- Sr$_{2}$RuGa$_{3}$ (P6$_{3}$/mmc): r2SCAN meta-GGA ħω_p (intraband, unscreened) 3.09 eV, minimum principal-axis bare plasma energy ħω_p,min 3.03 eV, position of the lowest plasmon resonance 12.78 eV, solar-weighted absorptance of an optically thick sample 46 %, visible light transmission (VLT) through a 10 nm film 25 %, bandwidth of hyperbolic dispersion 0.00 eV
- Sr$_{2}$CaMoO$_{6}$ (P2$_{1}$/c): r²SCAN shifted to the HSE06 gap static refractive index n(0) 2.10, high-frequency dielectric constant ε$_{∞}$ 4.43, refractive index n (λ = 589 nm) 2.18, long-wavelength birefringence 0.013, birefringence at 589 nm 0.015, V-number 18